Calculated properties

crystal	symmetry	functional	remark	mixing energy relative to Ba<sub>2</sub>Sb<sub>2</sub>O<sub>7</sub> and Ba<sub>2</sub>As<sub>2</sub>O<sub>7</sub> in the Imma structure [meV per atom]
Ba<sub>4</sub>Sb<sub>3</sub>AsO<sub>14</sub>	C2/m, No. 12	DFT-HSE06	doubtful: it includes the strain energy of another functional's geometry	-9.057